DFT results

Crystal & Space group & Case & Functional & Result \\
\hline
rhombohedral BiCd2YO6 & R3 & neutral H_i defect, 30-site supercell & vdW-DF2 & calculated max. energy gap near E_F 1.417 eV; calculated E_LUMO − E_HOMO 0.000 eV \\
orthorhombic Ir3RuSi2 & Pmc21 & Pt_Ir defect (next to 6 Ir, 2 Ru and 5 Si), 1-in-12 replacement & DFT (PBEsol) & density of states within about 0.4 eV of the Fermi energy 0.501 states/eV per atom \\
ZrMo2O8 & C2/c & - & MS0 & median optical transition energy E_med 6.864 eV \\
hexagonal NiVP & P-62m & neutral Vac_V defect, vs. pure elements, 27 atoms/cell & DFT (PBEsol) & ΔE_f 1.36 eV \\